| Formula | Space group | System | Method | Remark | Result |
|---|---|---|---|---|---|
| hexagonal lanthanum oxide | P3̄m1, No. 164 | Ge_La–v_La complex, charge -1, spin 1/2, about C1 symmetry | PBEsol on HSE06 geometries | this charge is never the stable one | N↑ − N↓ summed over all Ge atoms 0.00 electrons; N↑ − N↓ summed over all La atoms -0.01 electrons; N↑ − N↓ summed over all O atoms 1.01 electrons |
| zincblende SiGe | - | interstitial vanadium, an ordered alloy, charge +1, spin 2, about Td symmetry | DD-PBE0 on HSE06 geometries | the ground state is unsure; a mean over unlike nuclei or directions | N↑ − N↓ summed over all Ge atoms 0.71 electrons; N↑ − N↓ summed over all Si atoms 0.66 electrons; N↑ − N↓ summed over all V atoms 2.62 electrons |
| cubic Y2O3 | Ia-3 | Ge on Y's site next to a vacancy of O, charge -2, spin 1/2, on the Y site with 6 O at a mean 2.28 Å, about C1 symmetry | DD-PBE0 on HSE06 geometries | - | N↑ − N↓ summed over all Ge atoms 0.62 electrons; N↑ − N↓ summed over all O atoms 0.23 electrons; N↑ − N↓ summed over all Y atoms 0.14 electrons |
| diamond-cubic Ge | Fd-3m | W on Ge's site, at the measured lattice, charge -1, spin 1/2, about D2d symmetry | HSE06 hybrid DFT | - | N↑ − N↓ summed over all Ge atoms 0.12 electrons; N↑ − N↓ summed over all W atoms 0.88 electrons |